DFT results

MnTaO4 [P-1], at 600 K / r2SCAN+U / size of cubic forces relative to harmonic forces in per cent for classical thermal motion 20 / percentage share of four-phonon interactions in the scattering of heat-conducting phonons 8 / tunnelling contribution as a percentage of thermal conductivity 15
Au2GeS3 [Cmc21] / r2SCAN and r2SCAN+rVV10 / electronic contribution to the dielectric constant 6.79 / ε_0 − ε_∞ 1.29 / refractive index n 2.61 / optical anisotropy Δn 0.387 / sub-bandgap reflectance 0.198 / α_e 21.7 Å³ per formula unit
CaZrO3 (calcium zirconate) [I4/mcm] / HSE06 hybrid DFT / electronic contribution to the dielectric constant 4.01 / refractive index n 2.00 / optical anisotropy Δn 0.034 / sub-bandgap reflectance 0.112 / α_e 7.88 Å³ per formula unit; vs observed: CaZrO3 (orthorhombic perovskite, Pnma): refractive index = 2.06 (at 589 nm, greatest principal value)
EuIrP [P213] / r2SCAN meta-GGA / formation energy from the elements -1.22 eV/atom
Cd4SeTe3 [Pmm2] / r2SCAN and r2SCAN+rVV10 (remark: signs depend on the cell's orientation) / electronic contribution to the electro-optic coefficient r42 4.56 pm/V / electronic contribution to the electro-optic coefficient r23 4.54 pm/V / electronic contribution to the electro-optic coefficient r51 -4.42 pm/V / electronic contribution to the electro-optic coefficient r13 -4.41 pm/V / electronic contribution to the electro-optic coefficient r33 -0.01 pm/V
BiO2Rb [C2/c] / r2SCAN meta-GGA / static dielectric constant κ 11.6
CsCuS4 [P2_12_12_1] / r2SCAN+rVV10 and r2SCAN (remark: signs depend on the cell's orientation) / piezoelectric tensor component e14 -0.03 C/m² / piezoelectric tensor component e25 -0.13 C/m² / piezoelectric tensor component e36 -0.02 C/m²
GaMn [R-3m], T = 600 K / r2SCAN meta-GGA / size of cubic forces relative to harmonic forces in per cent for classical thermal motion 26 / percentage share of four-phonon interactions in the scattering of heat-conducting phonons 15 / tunnelling contribution as a percentage of thermal conductivity 42